DFT results

crystal, symmetry, theory, volume [Å^3/atom]
orthorhombic GeHf₂O₈Zr, "Cmmm, No. 65", PBEsol, 11.7
orthorhombic Cu₃F₈Zn, "Cmmm, No. 65", PBEsol, 11.3